Computed values

Task: estimate the BEEF-vdW on rescaled rev-vdW-DF2 geometries result for S_Si in TaSi2(10-12) (Si-terminated, top-plane site) (S relaxes off the site) (remark: the same calculation in rev-vdW-DF2 missed its lab check on pure metals).
Answer: substitution energy ΔE_sub (S reservoir: H2S gas minus H2, Si reservoir: solid Si) -0.82 eV and energy of segregation from the corresponding site 4.2 Å deep to this site (negative if favorable) -1.73 eV

Q: What does PBEsol on r²SCAN geometries give for Zn at an Ta site in a-Ta50Si20N30 (mean over sites) (remark: not checked against measurements; a learned potential made the glass)?
A: The substitutional energy with respect to bulk zinc and bulk tantalum is 1.68 eV.

Task: estimate the r²SCAN+rVV10 on rescaled rev-vdW-DF2 geometries result for I substituting for one Ta atom in the first layer of the Ta(110) surface (I relaxes off the site) (remark: the same calculation in rev-vdW-DF2 missed its lab check on pure metals).
Answer: formation energy of substitutional I on the Ta site relative to HI(g) − 1/2 H2(g) and Ta(s) -1.77 eV and energy of segregation from the corresponding site 4.6 Å deep to this site (negative if favorable) -3.56 eV

Q: What does RPBE on r²SCAN geometries give for Au at an Ta site in a-Ta75Si25 (mean over sites) (remark: not checked against measurements; a learned potential made the glass)?
A: The substitutional energy with respect to bulk gold and bulk tantalum is 0.44 eV.

Q: What does BEEF-vdW on rescaled rev-vdW-DF2 geometries give for Si in place of one Rh atom 2.2 Å below the Rh(111) surface (remark: the same calculation in rev-vdW-DF2 missed its lab check on pure metals)?
A: The formation energy of substitutional Si on the Rh site (referenced to the elemental solids) is -1.53 eV and the energy of segregation from the corresponding site 4.3 Å deep to this site (negative if favorable) is -0.37 eV.

Q: What does BEEF-vdW on rescaled rev-vdW-DF2 geometries give for substitutional Ru at the Ir site 4.4 Å below the Al/Ir-terminated IrAl(110) surface (remark: the same calculation in rev-vdW-DF2 missed its lab check on pure metals)?
A: The formation energy of substitutional Ru on the Ir site (referenced to the elemental solids) is 0.11 eV.

Task: estimate the rev-vdW-DF2 result for B in place of one Al atom in the top plane of the Al/Ni-terminated NiAl(110) surface (remark: this method missed its lab check on pure metals).
Answer: substitution energy E_sub with BH3 gas minus 3/2 H2 as the B reservoir and solid Al as the Al reservoir 1.08 eV and energy of segregation from the corresponding site 4.2 Å deep to this site (negative if favorable) 0.05 eV

Task: estimate the rev-vdW-DF2 result for Ru in place of one N atom 4.3 Å below the TiN(100) surface (remark: this method missed its lab check on pure metals).
Answer: substitution energy (Ru taken from solid Ru, N returned to gaseous NH3 minus 3/2 H2) 7.59 eV

Q: What does RPBE on rescaled rev-vdW-DF2 geometries give for Cu in place of one Co atom in the top plane of the ferromagnetic Co(0001) surface (remark: the same calculation in rev-vdW-DF2 missed its lab check on pure metals)?
A: The E_sub (Cu from Cu(s), Co to FM Co(s)) is 0.11 eV and the energy of segregation from the corresponding site 4.0 Å deep to this site (negative if favorable) is -0.34 eV.

Q: What does BEEF-vdW on rescaled rev-vdW-DF2 geometries give for stepped Ir(211) with one Ir atom at a depth of 2.2 Å replaced by P (remark: the same calculation in rev-vdW-DF2 missed its lab check on pure metals; metastable, as the impurity lies over 1 eV lower away from the site)?
A: The substitution energy E_sub with PH3 gas minus 3/2 H2 as the P reservoir and solid Ir as the Ir reservoir is 0.45 eV and the energy of segregation from the corresponding site 4.6 Å deep to this site (negative if favorable) is -0.72 eV.

Q: What does rev-vdW-DF2 give for a single Pt-for-Ti substitution 4.5 Å deep in the Si-terminated C49-TiSi2(021) slab (axes a < c < b, Pt relaxes off the site) (remark: this method missed its lab check on pure metals; the real surface would probably be partly covered by its own adatoms)?
A: The formation energy of substitutional Pt on the Ti site (referenced to the elemental solids) is 2.41 eV.

Task: estimate the rev-vdW-DF2 result for a single P-for-Zr substitution 1.1 Å under the terminating Si plane of ZrSi2(021) (axes c < a < b, P relaxes off the site) (remark: this method missed its lab check on pure metals; a whole plane shifted sideways, so it may depend on the slab's size; metastable, as a structure with a displaced host atom lies lower).
Answer: substitution energy E_sub with PH3 gas minus 3/2 H2 as the P reservoir and solid Zr as the Zr reservoir 2.87 eV

Q: What does rev-vdW-DF2 give for one As atom filling a monovacancy 4.6 Å beneath the Mo(100) surface (remark: this method missed its lab check on pure metals)?
A: The substitution energy E_sub with AsH3 gas minus 3/2 H2 as the As reservoir and solid Mo as the Mo reservoir is -0.08 eV.

Task: estimate the r²SCAN+rVV10 on rescaled rev-vdW-DF2 geometries result for a single O-for-Ir substitution 3.5 Å under the terminating Si plane of IrSi(011) (axes b < a < c, O relaxes off the site) (remark: the same calculation in rev-vdW-DF2 missed its lab check on pure metals).
Answer: substitution energy ΔE_sub (O reservoir: H2O gas minus H2, Ir reservoir: solid Ir) 1.96 eV

Task: estimate the rev-vdW-DF2 result for substitutional Ir at the Sc site 0.2 Å below the Al/Sc-terminated Al3Sc(111) surface (remark: this method missed its lab check on pure metals).
Answer: formation energy of substitutional Ir on the Sc site (referenced to the elemental solids) 0.38 eV and energy of segregation from the corresponding site 4.9 Å deep to this site (negative if favorable) -1.01 eV

Q: What does rev-vdW-DF2 give for one Cl-for-Si substitution 1.9 Å deep in PtSi(011) with Si termination (axes b < a < c) (remark: this method missed its lab check on pure metals; metastable, as a structure with a displaced host atom lies over 1 eV lower)?
A: The formation energy of substitutional Cl on the Si site relative to HCl(g) − 1/2 H2(g) and Si(s) is 3.30 eV and the energy of segregation from the corresponding site 5.1 Å deep to this site (negative if favorable) is 0.29 eV.

Q: What does rev-vdW-DF2 give for Zn in place of one Ru atom in the top plane of the Ru(0001) surface (remark: this method missed its lab check on pure metals)?
A: The formation energy of substitutional Zn on the Ru site (referenced to the elemental solids) is -0.84 eV and the energy of segregation from the corresponding site 4.2 Å deep to this site (negative if favorable) is -1.32 eV.

Q: What does RPBE on rescaled rev-vdW-DF2 geometries give for one S atom filling a monovacancy 1.2 Å beneath the Cu(110) surface (S relaxes off the site) (remark: the same calculation in rev-vdW-DF2 missed its lab check on pure metals)?
A: The substitution energy ΔE_sub (S reservoir: H2S gas minus H2, Cu reservoir: solid Cu) is -0.73 eV and the energy of segregation from the corresponding site 3.7 Å deep to this site (negative if favorable) is -1.85 eV.

Task: estimate the BEEF-vdW on rescaled rev-vdW-DF2 geometries result for a single B-for-Co substitution 3.8 Å under the terminating Si plane of CoSi2(111) (remark: the same calculation in rev-vdW-DF2 missed its lab check on pure metals; the thin clean slab is slightly more stable with its upper planes slid).
Answer: B-for-Co substitutional energy with μ(B) = E(BH3, gas) − (3/2)E(H2, gas) and μ(Co) = E(FM bulk Co) per atom 0.72 eV

Q: What does r²SCAN+rVV10 on rescaled rev-vdW-DF2 geometries give for Sn_Al in Al3Ti(110) (Al-terminated, top-plane site) (remark: the same calculation in rev-vdW-DF2 missed its lab check on pure metals)?
A: The substitutional energy of Sn at the Al site (reference states: crystalline α-Sn and Al) is -0.43 eV and the energy of segregation from the corresponding site 5.4 Å deep to this site (negative if favorable) is -0.86 eV.

Task: estimate the rev-vdW-DF2 result for a tetragonal MoSi2(112) slab with one atom of its terminating Si plane replaced by Ta (remark: this method missed its lab check on pure metals).
Answer: formation energy of substitutional Ta on the Si site (referenced to the elemental solids) 1.44 eV and energy of segregation from the corresponding site 4.4 Å deep to this site (negative if favorable) -0.13 eV

Task: estimate the rev-vdW-DF2 result for a single Pt-for-Co substitution 3.0 Å under the mixed Co–Si termination of CoSi(100) (remark: this method missed its lab check on pure metals; the clean slab may be magnetic).
Answer: E_sub (Pt from Pt(s), Co to FM Co(s)) 0.48 eV

Task: estimate the BEEF-vdW on rescaled rev-vdW-DF2 geometries result for Zn_Al in Al3Ta(110) (Al-terminated, top-plane site) (remark: the same calculation in rev-vdW-DF2 missed its lab check on pure metals).
Answer: formation energy of substitutional Zn on the Al site (referenced to the elemental solids) 0.13 eV and energy of segregation from the corresponding site 5.3 Å deep to this site (negative if favorable) -0.35 eV

Task: estimate the r²SCAN+rVV10 on rescaled rev-vdW-DF2 geometries result for In substituting for one W atom in the first layer of the W(100) surface (remark: the same calculation in rev-vdW-DF2 missed its lab check on pure metals).
Answer: substitution energy E_sub with InH3 gas minus 3/2 H2 as the In reservoir and solid W as the W reservoir -3.49 eV and energy of segregation from the corresponding site 4.6 Å deep to this site (negative if favorable) -3.63 eV

Q: What does RPBE on rescaled rev-vdW-DF2 geometries give for As_Ru in RuSi(110) (CsCl type, Ru/Si termination, depth 4.2 Å) (remark: the same calculation in rev-vdW-DF2 missed its lab check on pure metals)?
A: The substitution energy E_sub with AsH3 gas minus 3/2 H2 as the As reservoir and solid Ru as the Ru reservoir is 3.94 eV.

Q: What does BEEF-vdW on rescaled rev-vdW-DF2 geometries give for a single As-for-Ni substitution 0.7 Å under the terminating Si plane of NiSi2(111) (As relaxes off the site) (remark: the same calculation in rev-vdW-DF2 missed its lab check on pure metals)?
A: The As-for-Ni substitutional energy with μ(As) = E(AsH3, gas) − (3/2)E(H2, gas) and μ(Ni) = E(FM bulk Ni) per atom is 0.43 eV and the energy of segregation from the corresponding site 3.8 Å deep to this site (negative if favorable) is -2.96 eV.

Q: What does RPBE on r²SCAN geometries give for Au at an W site in a-W4N (mean over sites) (remark: not checked against measurements; a learned potential made the glass)?
A: The substitutional energy with respect to bulk gold and bulk tungsten is 1.03 eV.

Task: estimate the DFT-r2SCAN result for Ru on Ta's site in amorphous Ta36Si14N50 (mean over sites) (remark: not checked against measurements; a learned potential made the glass; only 1 site gave a value).
Answer: substitutional energy with respect to bulk ruthenium and bulk tantalum 0.80 eV

Q: What does RPBE on rescaled rev-vdW-DF2 geometries give for substitutional Cl at a top-layer Al site of the Al-terminated RuAl(100) surface (remark: the same calculation in rev-vdW-DF2 missed its lab check on pure metals; metastable, as the impurity lies over 1 eV lower away from the site)?
A: The formation energy of substitutional Cl on the Al site relative to HCl(g) − 1/2 H2(g) and Al(s) is 2.70 eV and the energy of segregation from the corresponding site 5.8 Å deep to this site (negative if favorable) is -2.73 eV.

Task: estimate the r²SCAN+rVV10 on rescaled rev-vdW-DF2 geometries result for C_Al in γ-TiAl(110) (Al termination, depth 2.7 Å) (indices of the four-atom cell, C relaxes off the site) (remark: the same calculation in rev-vdW-DF2 missed its lab check on pure metals; the slab may have a lower magnetic state; metastable, as a structure with a displaced host atom lies over 1 eV lower).
Answer: ΔEf(C_Al) vs. CH4(g) − 2 H2(g) and solid Al 3.29 eV and energy of segregation from the corresponding site 5.5 Å deep to this site (negative if favorable) -0.15 eV

Q: What does BEEF-vdW on rescaled rev-vdW-DF2 geometries give for substitutional P at the Si site 5.0 Å below the Ni/Si-terminated NiSi(010) surface (axes b < a < c) (remark: the same calculation in rev-vdW-DF2 missed its lab check on pure metals)?
A: The substitution energy E_sub with PH3 gas minus 3/2 H2 as the P reservoir and solid Si as the Si reservoir is -0.02 eV.

Q: What does RPBE on rescaled rev-vdW-DF2 geometries give for Si substituting for one Pd atom in the first layer of the Pd(111) surface (remark: the same calculation in rev-vdW-DF2 missed its lab check on pure metals)?
A: The formation energy of substitutional Si on the Pd site (referenced to the elemental solids) is -2.01 eV and the energy of segregation from the corresponding site 4.5 Å deep to this site (negative if favorable) is -0.18 eV.